{"compound": "ZrPdAg", "space_group": "P63/mmc", "system": "(11-20) surface, 4.7 Å film", "method": "PET-OMAD-S (machine-learned potential)", "γ_surf [J/m2]": 1.35}
{"compound": "ScPd₆Sn₂", "space_group": "P6̄2m, No. 189", "system": "(101̄0) facet, 19.4 Å film", "method": "HSE12s", "remark": "doubtful: it includes the strain energy of another functional's geometry", "γ_surf [J/m2]": 1.23}
{"compound": "AgHg₂AlSe₄", "space_group": "I4̄2m, No. 121", "method": "r2SCAN", "atomic volume [Å³/atom]": 27.0}
{"compound": "Y₂CoSi₂", "space_group": "C2/m, No. 12", "method": "HSE12", "net magnetization [μ_B/atom]": 0.50}
{"compound": "Mn₅Ge", "space_group": "Cmmm, No. 65", "system": "(1 0 0) facet, 5.6 Å film", "method": "PBEsol", "remark": "doubtful", "average distance from each atom to its closest neighbor [Å]": 2.406, "slab thickness between the outermost nuclei [Å]": 4.218, "shortest interatomic contact [Å]": 2.363}
{"compound": "Ti₈C₄O₃", "space_group": "C2/m, No. 12", "system": "Si dopant on a C site (site 3 of 3), 1 in 8", "method": "PBEsol", "average DOS within approximately ±0.4 eV of the Fermi level [states/eV per atom]": 0.443}
{"compound": "CdZn₅Te₆", "space_group": "R3, No. 146", "system": "neutral Te vacancy (site 3 of 4), 24-atom cell", "method": "HSE06", "theoretical largest eigenvalue gap in the neighborhood of the Fermi level [eV]": 2.163, "theoretical highest occupied to lowest unoccupied eigenvalue gap [eV]": 2.163}
{"compound": "Sc₄BBi₂", "space_group": "I4/mmm, No. 139", "method": "PBEsol", "atomic volume [Å³/atom]": 22.2}
{"compound": "Zr₄ZnInC₂", "space_group": "P6̄m2, No. 187", "method": "r²SCAN+SOC", "average DOS within approximately ±0.4 eV of the Fermi level [states/eV per atom]": 0.519}
{"compound": "Sc₅Cu₄Al", "space_group": "P4/mmm, No. 123", "system": "(1 0 1) facet, 12.6 Å film", "method": "r2SCAN", "γ_surf [J/m2]": 1.70}
{"compound": "AuAg2In4", "space_group": "P-1", "method": "LDA", "average DOS within approximately ±0.4 eV of the Fermi level [states/eV per atom]": 0.391}
{"compound": "hP16-WB₃", "system": "neutral W vacancy (site 2 of 2), 48-atom cell", "method": "AM05", "average DOS within approximately ±0.4 eV of the Fermi level [states/eV per atom]": 0.153}
{"compound": "Ge₅Si₂C", "space_group": "Cmm2, No. 35", "system": "As dopant on a C site, 1 in 4", "method": "r²SCAN+D3(BJ)-ATM", "average DOS within approximately ±0.4 eV of the Fermi level [states/eV per atom]": 0.154}
{"compound": "TiCo6P4", "space_group": "P-6m2", "system": "S substituting for P (6-fold site), 1 in 12", "method": "HISS", "average DOS within approximately ±0.4 eV of the Fermi level [states/eV per atom]": 0.337}
{"compound": "Si₃CN₄", "space_group": "Pm, No. 6", "method": "DD-PBE0", "theoretical band-gap energy [eV]": 2.11}
{"compound": "Mn2Fe2PdNi3", "space_group": "P4/mmm", "method": "r2SCAN", "average DOS within approximately ±0.2 eV of the Fermi level [states/eV per atom]": 0.607, "electron spin polarization in an energy window around E_F [%]": -58.90, "maximum spin magnetic moment on a single atom [μB]": 3.735}